According to GGA-PBEsol, Cl_S (site 4 of 5) in Cd2Zn5S5Se2 (#160) (1-in-15 replacement) has a substitution energy of 0.91 eV.

At the PBEsol+DMFT level, CuFeCoGe2 (Pmma) shows a largest lasting moment of a d shell in the paramagnet of 0.481 μB, a largest instantaneous moment of a d shell of 1.767 μB and a mass enhancement of the quasiparticles of 1.507.

According to MGGAC, Ta2Mo5 (R-3m) has a theoretical band gap of 0.00 eV.

At the GGA-PBEsol level, ZrRhCuIn (#216) shows a density of states within about 0.2 eV of the Fermi level of 0.716 states/eV per atom, a mean Fermi velocity of 3.511 10⁵ m/s, a shear modulus (Hill average) of 42.64 GPa, a Young's modulus (Hill average) of 117.3 GPa, an elastic constant C11 of 187.2 GPa and an elastic constant C12 of 142.2 GPa.

At the BEEF-vdW level, F_i (q = 0) in SnGe2 (#25) (in the tin-rich limit, using a cell of 24 atoms) (remark: doubtful: it includes the strain energy of another functional's geometry) shows a defect formation energy of -2.32 eV.

At the LDA level, diindium trisulfide(010) (#11) (thickness t = 13.6 Å) shows an electron affinity of 4.78 eV.

At the PBEsol+DMFT level, Fe2Ni7 (#189) shows a largest lasting moment of a d shell in the paramagnet of 2.371 μB and a largest instantaneous moment of a d shell of 2.660 μB.

At the BEEF-vdW level, Cu5Al2(10-11) (#166) (thickness t = 11.5 Å) (remark: doubtful: a label or description may not fit the structure that was computed) shows a work function of 4.49 eV.

According to TASK, Hf3SiO8 (#71) (remark: doubtful) has a mean electron mass of 1.08 electron masses.

According to r²SCAN, Si_Ni (site 1 of 2) in SrNi4O8 (#166) (1-in-8 replacement) has a density of states within about 0.4 eV of the Fermi level of 0.281 states/eV per atom, a spin polarisation near the Fermi level of 62.29 %, a net spin moment of the cell of 3.999 μB and a largest spin moment on one atom of 1.625 μB.

According to r²SCAN, Cs5CuAs2(10-10) (#166) (thickness t = 5.3 Å) has an electron affinity of 1.44 eV.

At the SevenNet-l3i5 (machine-learned potential) level, Ru_Al in Nb2AlC MAX phase (1-in-8 replacement) shows a substitution energy of 1.25 eV.

According to HSE06, AgGa2Al3 (#12) has a theoretical band gap of 0.00 eV.

At the r²SCAN level, Ba4CuAu2Zn (Cm) shows a density of states within about 0.4 eV of the Fermi level of 0.754 states/eV per atom and an energy of mixing from Ba4Au3Zn and Ba4Cu3Zn in the Pmm2 structure of 1.432 meV/atom.

At the GGA-PBEsol level, Ta4GaTe2Se2S4 (#44) shows a transverse speed of sound in a polycrystal of 2.066 km/s and an elastic Debye temperature of 243.9 K.

At the GGA-PBEsol level, Cu_Zr (q = 0) in Zr2Cu2GeSiSb2 (#115) (32-atom host supercell) shows a density of states within about 0.4 eV of the Fermi level of 0.302 states/eV per atom.